Simulation summary

[HSE06 (partly with r2SCAN force constants) + T-matrix and Boltzmann transport] 4H-SiC, sodium-on-carbon substitution, 4H polytype, hexagonal (h) C site, charge +2, 1 unpaired electron, Na relaxed off the site, like an interstitial beside a vacancy, no free-carrier scattering, 1e20 defects/cm³, averaged over directions (remark: the same calculation in r2SCAN missed its lab check on dopants that give free carriers; the defect's scattering is probably a little low; leaves out scattering by the defect's spin or reorientation; may not be converged in the phonon mesh; from a small supercell, whose images affect the defect strongly; rough, as a distortion around the defect is nearly unstable): LTC at 300 K with a 20 nm boundary MFP = 23.5 W/m-K, LTC at 300 K with a 100 nm boundary MFP = 46.6 W/m-K, LTC at 300 K with a 1000 nm boundary MFP = 74.0 W/m-K